First-principles data

| crystal | space group | case | functional | remark | result | measured |
|---|---|---|---|---|---|---|
| orthorhombic Hf3ZrN4 | #44 | Pb atom occupying a Hf lattice site (site 1 of 2), Pb doping level: 8.33% | LDA | - | lattice parameter a 3.137 Å; lattice constant b 10.85 Å; lattice constant c 5.429 Å; mean distance between the dopant and its 6 nearest neighbours 2.437 Å; lattice volume change on a per-atom basis 2.679 % | - |
| tetragonal RuNiAl2 | #123 | neutral Ru-on-Ni antisite defect, 32-atom supercell, referenced to the pure elements | PBE | - | defect formation energy 0.21 eV | - |
| t-ZrO2 (100) | - | 3.6 Å slab | PBEsol | - | γ_surf 0.95 J m⁻² | ZrO2 (tetragonal, P42/nmc): mean surface energy = 0.9 J/m² (nanostructure, surface enthalpy, nanocrystalline samples, area from XRD crystallite size, oxide melt solution calorimetry) |
| bcc Fe | Im-3m | (001) surface, 14.2 Å film | PBE | - | mean density of states in a window of roughly ±0.2 eV centred on EF 1.147 states/eV per atom; spin polarisation near the Fermi level 1.69 %; highest spin moment of any atom 2.940 μB | - |
| hexagonal GaS | #187 | 2D form, N = 4 layers | r2SCAN+rVV10 | - | ionization energy 5.92 eV | GaS (P63/mmc): ionisation energy = 6.5 eV |
| In3Ga3Se4S2 | - | 2D form | r²SCAN | doubtful: it includes the strain energy of another functional's geometry | mixing enthalpy ΔH_mix with respect to In3Se2S and Ga3Se2S in the same 2D structure 17.45 meV atom⁻¹ | - |
| CeAl3 | - | (111) film, about 10 Å thick, with La for the outermost Ce | LDA | - | E_vac − EF 3.34 eV | - |
| trigonal Ga5AlN6 | #156 | Cd atom occupying a Ga lattice site (site 5 of 5), site fraction 1/20 | r²SCAN | - | lattice parameter a 3.180 Å; lattice constant c 15.59 Å; mean distance between the dopant and its 4 nearest neighbours 2.148 Å; lattice volume change on a per-atom basis 1.458 % | - |